First-principles data

r2SCAN run on cubic diamond (carbon), substitutional O, uncharged, 2 unpaired e⁻ finished: distance from O to C (the 2 nearest C) = 1.42 Å, stretching force constant between O and C (the 2 nearest C) = 14.9 eV/Å², distance from O to C (the 3rd to 4th nearest C) = 2.03 Å, stretching force constant between O and C (the 3rd to 4th nearest C) = 6.2 eV/Å²
HSE06 run on 4H-silicon carbide, interstitial O atom, 4H phase, in the -2 charge state finished: distance from O to C (the 4th to 6th nearest C) = 2.31 Å, stretching force constant between O and C (the 4th to 6th nearest C) = 8.5 eV/Å²